* TaN3H9F5 in P21/c: r2SCAN+rVV10 shifted to the HSE06 gap refractive index at long wavelengths 1.58, electronic permittivity 2.51, refractive index at 589 nm 1.60, birefringence at long wavelengths 0.016, birefringence at 589 nm 0.017, Abbe number 67
* lanthanum dialuminide (LaAl2) in Imma: DFT (r2SCAN) mean Bader basin volume (La) 24.8 Å³, mean Bader basin volume (Al) 23.7 Å³
* Li6NBrCl2 in C2/m: r2SCAN shifted to the HSE06 gap onset of direct absorption at 1 per μm 3.76 eV, calculated onset above band gap 0.13 eV, onset of direct absorption at 10 per μm 4.34 eV, direct absorption at 589 nm 0.00 per μm, efficiency of an ideal solar cell 0.5 μm thick by direct absorption 0.4 %
* GaIn3Pd6 in P21/m: DFT (r2SCAN) volume 16.4 Å³/atom
* ZrSrSb in P4/nmm: r2SCAN+rVV10 electrons per atom (filled shells, Zr 4d) 3.3, band centre from the Fermi level (filled shells, Zr 4d) -1.28 eV, electrons per atom (filled shells, Sb 5s) 1.6, band centre from the Fermi level (filled shells, Sb 5s) -9.69 eV, electrons per atom (filled shells, Sb 5p) 4.3, band centre from the Fermi level (filled shells, Sb 5p) -2.95 eV
* ZnCu2La in R-3m: DFT (r2SCAN) plasma frequency 5.12 eV, rms Fermi velocity 5.57 ×10⁵ m/s, resistivity times mean free path 11.6 ×10⁻¹⁶ Ω m², lowest plasma frequency 3.24 eV, highest plasma frequency 5.84 eV, resistivity times mean free path along best axis 9.24 ×10⁻¹⁶ Ω m²
* Bi2Rb3Br3Cl6 in P321: r2SCAN+rVV10 shifted to the HSE06 gap refractive index at 589 nm (across c) 2.00, refractive index at 589 nm (along c) 2.03
* PbCl3F4 in P-1: r2SCAN+rVV10 electrons per atom (filled shells, F 2p) 5.5, band centre from the Fermi level (filled shells, F 2p) -4.26 eV